DFT results

Compound; Space group; Case; Method; Remark; Maximum zone-center phonon frequency (no LO-TO splitting) [cm-1]
monoclinic Ti₂Sn₃S₅Se₅; Cm, #8; -; PET-OMat-S+D3(BJ) (machine-learned potential); without LO-TO splitting; 356
tetragonal MoCoPd₂; P4/mmm, #123; -; EAM (force field); without LO-TO splitting; 228
triclinic C₁₀H₁₄O₄Pt; P1̄, #2; at 2 GPa; rVV10; without LO-TO splitting; 3133
CoNi3Se4; P-43m; -; GGA-PBEsol; without LO-TO splitting; 289
rhombohedral CdLa₂MnO₆; R3̄, #148; -; rVV10; without LO-TO splitting; 635
monoclinic Zr₃Ni₄Zn₂; C2/m, #12; -; MACE-MPA-0 (machine-learned potential); without LO-TO splitting; 196
CaB2O4; Cccm; -; GGA-PBEsol; without LO-TO splitting; 1236
Fe5Zn; Cmmm; -; MACE-MPA-0 (machine-learned potential); without LO-TO splitting; 275
hexagonal BaSrO₂; P6̄m2, #187; -2% uniaxial strain along [11-20]; GGA-PBEsol; without LO-TO splitting; 453
tetragonal Ta₅Hf₃; P4/mmm, #123; -; PET-OMAD-S (machine-learned potential); without LO-TO splitting; 142
tetragonal HfZrSi₂; P4/mmm, #123; -; r²SCAN; without LO-TO splitting; 355
orthorhombic W₂Ru₅Co; Amm2, #38; -; HSE; without LO-TO splitting; 286
monoclinic Be₂Ge₂P₃As; C2, #5; -; PET-MAD-S 1.6 (machine-learned potential); without LO-TO splitting; 585
C18H10F2N2O4; P-1; at 1 GPa; r2SCAN+D3(BJ); without LO-TO splitting; 3261
rhombohedral LiIrSn₂O₆; R3, #146; -; GGA-PBEsol; without LO-TO splitting; 604
rhombohedral BaAl₂TiO₆; R3̄, #148; -; GGA-PBEsol; without LO-TO splitting; 655